* monoclinic TaMoCr2C2 in Pm: r²SCAN ΔH_f -0.15 eV per atom
* orthorhombic VWB4 in Pmma, 2/2 superlattice: GGA-PBEsol ΔH_f -0.46 eV per atom
* WC-type TaN: HSE06 ΔH_f -1.29 eV per atom [experimental value: TaN (phase not stated): formation enthalpy -252.3 kJ/mol (298 K)]
* tetragonal VCoSi2 in P4/nmm: HSE06 ΔH_f -0.34 eV per atom
* orthorhombic Ca2CdZnS4 in Pmm2: HSE06 ΔH_f -1.38 eV per atom
* tetragonal BaMoO4: HSE06 ΔH_f -2.62 eV per atom [experimental value: formation enthalpy -373.8 kcal/mol, or -2.702 eV/atom (298 K)]
* monoclinic YSeF in C2/m: GGA-PBEsol ΔH_f -2.84 eV per atom
* monoclinic CaScCuSe3 in P21/m: HSE06 ΔH_f -1.64 eV per atom
* rhombohedral Ir3Rh3Sn2 in R-3m, 2/2 superlattice: PET-OMAD-S (machine-learned potential) ΔH_f -0.13 eV per atom
* tetragonal Ca4LaLuGe2N2 in P4/mmm, 1/1 superlattice: SevenNet-0 (machine-learned potential) ΔH_f -0.92 eV per atom
* tetragonal Pt4CoNi in P4/mmm, 1/1 superlattice: LDA ΔH_f -0.06 eV per atom
* orthorhombic InGa3PNAs2 in Pmm2, 1/1 superlattice: r²SCAN ΔH_f -0.26 eV per atom